Simulation summary

Calculations on v$_\text{N}$ in BN (F$\bar{4}$3m) (total magnetic moment 0 μB for q = +3 and 1 μB for q = +2) with r2SCAN meta-GGA (remark: one charge would lose its carrier to a band; such energies were too low in their lab check) yield a photon energy of vertical emission on electron capture at charge +3, if radiative of 4.29 eV and a vertical photoionization energy for hole emission from charge state +3 of 0.71 eV.